Computed values

Compound & System & Method & Remark & Log10 of the net rate per site in s⁻¹, ignoring competing reactions (150 °C) & Log10 of the net rate per site in s⁻¹, ignoring competing reactions (250 °C) & Log10 of the net rate per site in s⁻¹, ignoring competing reactions (350 °C) \\
\hline
bare Ru(0001) slab & reaction Hf(NMe2)4 → Hf(NMe2)3* + NMe2* (Hf(NMe2)4 = tetrakis(dimethylamido)hafnium) at a full inhibitor layer of butanethiol (bound by BuSH → C4H9S* + ½ H2; 5.7 per nm²), less one molecule per cell,, in-plane cell area 1.57 nm², pressure of the gas 10 Pa & transition-state theory on rev-vdW-DF2//r2SCAN+rVV10 & not checked against measurements; from a constrained structure, not a true saddle; the final products' energy is unknown; with estimated vibrations & -63.9 & -52.9 & -45.5 \\